DFT results

TaNb3Sb4 [Cm], Zr substituting for Nb (site 2 of 4), 1 in 12
functional: GGA-PBE
lattice constant a: 7.531 Å
b: 7.447 Å
lattice constant c: 12.91 Å
mean distance between the dopant and its 6 nearest neighbours: 2.868 Å
volume change per atom: 0.781 %

trigonal CeAgZnAs2 [No. 156], substitutional Al on the Zn site, sublattice concentration 1/6
functional: GGA-PBE
lattice constant a: 4.334 Å
lattice constant c: 6.916 Å
mean distance between the dopant and its 4 nearest neighbours: 2.588 Å
volume change per atom: 0.454 %